Computed values

Cu(NO3)2 (space group Cmc21), (010) surface by r2SCAN+U -> surface energy γ 0.08 J/m2
Ni-Pt-Zn compound NiPt6Zn2 (space group Amm2) by r2SCAN meta-GGA -> modulus of rigidity (G) 76 GPa, E-modulus 205 GPa
SrBON (space group P-1) by HSE06 hybrid DFT -> net magnetic moment μ 0.00 μB per atom
Fe-Ga compound Fe2Ga (space group P-3m1), (01-11) facet, slab: large by BEEF-vdW, on RPBE's structures -> E_ads(H) from BEEF-vdW -0.26 eV, E_ads(Cl) from BEEF-vdW -1.22 eV, BEEF-vdW adsorption energy difference (H minus Cl) 0.96 eV